First-principles data

1. L12 ScGa3 (Pm-3m): r2SCAN-L density of electronic states g(E) within roughly 0.4 eV on either side of the Fermi level 0.375 states/eV per atom
2. Zr4S2Se5Te (P3m1), -0.75% biaxial strain in the (0001) plane: sX-LDA density of electronic states g(E) within roughly 0.4 eV on either side of the Fermi level 0.172 states/eV per atom
3. Ta2VRu3 (P63/mmc), on the lattice of Ta2VFe3: DFT (PBEsol) density of electronic states g(E) within roughly 0.4 eV on either side of the Fermi level 0.945 states/eV per atom
4. Fe13CoIr2 (P4/mmm): vdW-DF2 density of electronic states g(E) within roughly 0.4 eV on either side of the Fermi level 1.046 states/eV per atom, spin polarization around the Fermi energy 1.08 %, highest spin moment of any atom 2.346 μ_B
5. Nb2SeS (Cm), +2% biaxial strain in the (001) plane: LAK density of electronic states g(E) within roughly 0.4 eV on either side of the Fermi level 0.627 states/eV per atom
6. NbMoC2 (P-6m2): HSE06 hybrid DFT density of electronic states g(E) within roughly 0.4 eV on either side of the Fermi level 0.408 states/eV per atom
7. VAu3 (Pm-3m), spins tetrahedral: WC density of electronic states g(E) within roughly 0.4 eV on either side of the Fermi level 1.261 states/eV per atom, highest spin moment of any atom 2.444 μ_B, energy relative to the ferromagnetically initialized solution 133.8 meV per V atom
8. FeNi2S4 (Fd-3m), on the lattice of FeCr2S4: DFT (PBEsol) density of electronic states g(E) within roughly 0.4 eV on either side of the Fermi level 0.606 states/eV per atom, spin polarization around the Fermi energy -28.73 %